CeNi2P2 (I4/mmm), +0.8% biaxial strain in the (100) plane
functional: r2SCAN-L
remark: doubtful: the average over energy may be far from the value at the Fermi level itself, and can even change the other way
average DOS within approximately ±0.2 eV of the Fermi level: 1.208 states/eV per atom

copper germanide CuGe (Immm), on the lattice of CuSi
functional: BEEF-vdW
average DOS within approximately ±0.2 eV of the Fermi level: 0.282 states/eV per atom
average Fermi velocity: 8.515 10⁵ m/s

nickel boride NiB4 (R-3m), +1.6% biaxial strain in the (0001) plane
functional: OFR2
average DOS within approximately ±0.2 eV of the Fermi level: 0.181 states/eV per atom
strain energy: 4.557 meV atom⁻¹
avg. in-plane stress (+ = tension): 6.350 GPa

lanthanum platinum arsenide La2PtAs2 (P63/mmc), +1.5% biaxial strain in the (0001) plane
functional: DFT-HSE06
average DOS within approximately ±0.2 eV of the Fermi level: 0.057 states/eV per atom

intermetallic Rh3Ir (P63/mmc), on the lattice of Rh3Co
functional: DFT-PBEsol
remark: doubtful
average DOS within approximately ±0.2 eV of the Fermi level: 1.332 states/eV per atom

intermetallic AgCd6Sn (P4/mmm)
functional: DFT-PBEsol
remark: doubtful
average DOS within approximately ±0.2 eV of the Fermi level: 0.322 states/eV per atom

tin telluride SnTe2 (P63mc), -2% biaxial strain in the (0001) plane
functional: DFT-HSE06
average DOS within approximately ±0.2 eV of the Fermi level: 0.239 states/eV per atom

rock-salt TaC (Fm-3m), +0.8% uniaxial strain along [110]
functional: DFT-PBEsol
average DOS within approximately ±0.2 eV of the Fermi level: 0.306 states/eV per atom
average Fermi velocity: 9.723 10⁵ m/s
strain energy: 1.117 meV atom⁻¹
uniaxial stress (+ tensile, − compressive): 4.223 GPa

In3BSb4 (R-3m), at 6 GPa
functional: SOGGA
average DOS within approximately ±0.2 eV of the Fermi level: 0.488 states/eV per atom

cesium europium telluride CsEuTe2 (P63/mmc), +2.4% uniaxial strain along [0001]
functional: PBEsol+SOC
average DOS within approximately ±0.2 eV of the Fermi level: 1.414 states/eV per atom
largest local spin magnetic moment μ_spin: 6.321 μ_B
magnitude of the largest atomic orbital magnetic moment: 0.617 μ_B

intermetallic Nb2TiMo (P4/mmm), +0.5% uniaxial strain along [001]
functional: DFT (LDA)
average DOS within approximately ±0.2 eV of the Fermi level: 1.379 states/eV per atom
average Fermi velocity: 3.852 10⁵ m/s

infinite-layer nickelate GdNiO2
functional: mBEEF
average DOS within approximately ±0.2 eV of the Fermi level: 0.126 states/eV per atom
spin polarization P close to the Fermi level: 50.52 %
largest local spin magnetic moment μ_spin: 6.814 μ_B

YPd5Se (P4/mmm)
functional: DFT (LDA)
average DOS within approximately ±0.2 eV of the Fermi level: 0.480 states/eV per atom

hafnium tantalum gallium carbide HfTaGaC (P-3m1)
functional: WC
average DOS within approximately ±0.2 eV of the Fermi level: 0.285 states/eV per atom

Y3Co2Si3 (C2/m)
functional: DFT-r2SCAN
average DOS within approximately ±0.2 eV of the Fermi level: 0.534 states/eV per atom

MgIrRuFeC (Pmmm)
functional: PBEsol+SOC
remark: not the ground state
average DOS within approximately ±0.2 eV of the Fermi level: 0.881 states/eV per atom
largest local spin magnetic moment μ_spin: 2.128 μ_B
magnitude of the largest atomic orbital magnetic moment: 0.074 μ_B

intermetallic Rh7Cd (Fm-3m)
functional: DFT-r2SCAN
average DOS within approximately ±0.2 eV of the Fermi level: 1.137 states/eV per atom

tungsten tantalum carbide WTa4C5 (R3m)
functional: DFT-r2SCAN
average DOS within approximately ±0.2 eV of the Fermi level: 0.330 states/eV per atom

intermetallic ScAgCuAl (F-43m)
functional: SCAN
average DOS within approximately ±0.2 eV of the Fermi level: 0.380 states/eV per atom
average Fermi velocity: 6.135 10⁵ m/s

cobalt lithium gallium germanide Co4LiGaGe2 (P4/mmm)
functional: LDA (VWN)
average DOS within approximately ±0.2 eV of the Fermi level: 0.646 states/eV per atom

intermetallic Y3Au2Pd3 (P-62m)
functional: SG4
average DOS within approximately ±0.2 eV of the Fermi level: 0.425 states/eV per atom

titanium molybdenum tantalum silicide TiMo2TaSi4 (Pmm2), -2.4% biaxial strain in the (100) plane
functional: DFT-HSE06
remark: doubtful
average DOS within approximately ±0.2 eV of the Fermi level: 0.290 states/eV per atom

V4Pd (Fmmm), at 8 GPa
functional: r2SCAN+SOC
average DOS within approximately ±0.2 eV of the Fermi level: 1.134 states/eV per atom

barium silver gold antimonide Ba2AgAu4Sb3 (P-4m2)
functional: BEEF-vdW
average DOS within approximately ±0.2 eV of the Fermi level: 0.293 states/eV per atom